Calculations on Hf3S4Se2 [P-3m1] with PBE+D3(BJ) yield a volume of 22.4 Å³/atom.